First-principles data

hybrid DFT (HSE06) gives the Sr2Ag2In (010) surface in #15 (9.1 Å film) a work function of 2.92 eV.
DFT (PBEsol) predicts that the Nb4W3Mo4 (110) surface in #12 (8.9 Å film) has a work function of 4.32 eV.